Formula	Symmetry	Case	Method	Remark	Energy of formation [eV]
Bi5SbS3Te6	-	neutral Bi-on-S antisite defect (site 2 of 3) in a sheet, 30-atom cell, from the pure elements	r²SCAN+D3(BJ)-ATM	doubtful: it includes the strain energy of another functional's geometry	1.37
trigonal CoAl6Si2	P31m	neutral Al vacancy (12-fold site), 27-atom cell, from the pure elements	optB86b-vdW	doubtful: it includes the strain energy of another functional's geometry	1.50